Simulation summary

According to r2SCAN, intermetallic Co4PtRh3 (#160) (under 10 GPa) has a calculated band gap of 0.00 eV.
According to HSE06, the palladium aluminum antimonide Pd6AlSb (#123) has a calculated band gap of 0.00 eV.
According to HSE06, MgAg2GeSe4 (#121) has a calculated band gap of 1.22 eV.
At the HSE06 level, Al5AgSeS7 (#160) shows a calculated band gap of 2.39 eV.
According to SCAN, ScLiO2 (P63/mmc) has a calculated band gap of 4.22 eV.
According to MVS, BaSrTi2Sn4O12 (#107) (under biaxial strain of +2% in the (001) plane, other dimensions fixed) has a calculated band gap of 1.24 eV.
According to HSE06+D3(BJ), the titanium tin platinum selenide TiSnPtSe6 (#156) (uniaxial [1-100] strain of +2%) (remark: doubtful) has a calculated band gap of 0.29 eV.
According to MS0, intermetallic ZrNi2Cu (#139) (at the lattice parameters of ZrPd2Cu) has a calculated band gap of 0.00 eV.
At the HSE06 level, Ba2La2O5 (P4/mmm) shows a calculated band gap of 3.29 eV.
At the N12 level, intermetallic MoAg (#166) shows a calculated band gap of 0.00 eV.
According to HSE06, CsRbLi2SiO4 (#2) has a calculated band gap of 5.90 eV.
According to PBEsol+DMFT, Cu3AgPb2S4Se2 (#1) (at the lattice parameters of Cu3AgSn2S4Se2) has a calculated band gap of 0.00 eV.
According to HSEsol, Rb2NaMnH6 (P-3m1) has a calculated band gap of 2.58 eV.
At the mBJ level, Cs2AlGaC4O12 (#2) shows a calculated band gap of 6.41 eV.
According to r2SCAN, intermetallic WCrNi (#74) (ε_biax = -2% in the (010) plane) has a calculated band gap of 0.00 eV.
According to r2SCAN0, Rb2CdGeSe4 (#82) (+4.5% shear, axes [100] and [001]) has a calculated band gap of 3.37 eV.